Compound; Symmetry; Method; Calculated energy gap [eV]
W4Zn4Na2SiO16F6; C2/m; r²SCANh; 4.43
InZnKAs2; Pnma; HSE06+D3; 0.90